DFT results

Crystal  Symmetry  System  Method  Remark  Result
Ni5Pt  P-6m2  +0.75% isotropic strain within the (0001) plane  PBEsol+SOC  -  net magnetic moment μ 0.60 μ_B/atom
F3Li3MoO3  R3  at p = 1.5 GPa  HSE  -  computed lowest direct band-gap energy E_dir 5.766 eV
CoMg2Sn  P63/mmc  -1% uniaxial strain parallel to [11-20]  r²SCAN  -  mean lateral strain ε_lat 0.318 %
B4MgY  P6/mmm  superlattice, 2/2 stacking  r²SCAN+SOC  -  average volume per atom 10.8 Å3/atom
C2NRuW2  Amm2  -  LAK  doubtful: it includes the strain energy of another functional's geometry  formation energy from the elements 0.05 eV atom⁻¹
ordered Hg0.25Zn0.75S0.75Se0.25  R3m  -  GGA-PBEsol  -  wavenumber of the lowest-lying optical phonon at the Brillouin zone centre (negative if imaginary) 28.35 cm-1
BeBrCl2Cs  Cc  +1.2% uniaxial strain parallel to [100]  HSE  -  computed lowest direct band-gap energy E_dir 6.433 eV
ordered Ni3Te1.5Se0.5  R3  -  GGA-PBEsol  -  mean density of states in a window of roughly ±0.2 eV centred on EF 0.368 states/eV per atom; Voigt–Reuss–Hill shear modulus 45.77 GPa; Hill Young's modulus EH 120.8 GPa; second-order elastic constant C11 182.1 GPa; second-order elastic constant C12 99.70 GPa; second-order elastic constant C13 65.27 GPa